PET-OMat-S (machine-learned potential) run on Ca₂RuPt₃ (R3̄m) finished: compression modulus = 129 GPa
GAM run on TaNbCo₂Si₂ (P4̄m2) finished: average volume per atom = 14 Å³ per atom
HSE06 run on CaLaMg₄ (Imm2), using the CaLaIn₄ cell parameters (remark: without LO-TO splitting) finished: maximum zone-center phonon frequency (no LO-TO splitting) = 279 1/cm
PBEsol run on Li₃AgSr₄As₄ (I4̄2m) finished: formation energy per atom = -1.0 eV/atom
PBEsol run on Mg₄Si₃GeN₈ (P1), -1.2% uniaxial strain parallel to [010] finished: average volume per atom = 11 Å³ per atom
optB88-vdW run on Ag₂HgGeS₂Te₂ (C2) finished: average volume per atom = 28 Å³ per atom
PBEsol run on TaRh₂Zn (I4/mmm) finished: mean ρ0 × λ over crystal directions = 13.39 10⁻¹⁶ Ω m², basal-plane ρλ = 42.00 10⁻¹⁶ Ω m², c-axis resistivity–mean free path product = 5.671 10⁻¹⁶ Ω m², Hill-averaged Poisson ratio = 0.334, longitudinal wave speed cL in a polycrystal = 5.262 km s⁻¹, polycrystalline shear wave velocity = 2.628 km s⁻¹
LDA+SOC run on SrLiSi (P63/mmc) (remark: doubtful) finished: electronic DOS in a window of about ±0.2 eV centered on the Fermi energy = 1.139 states/eV per atom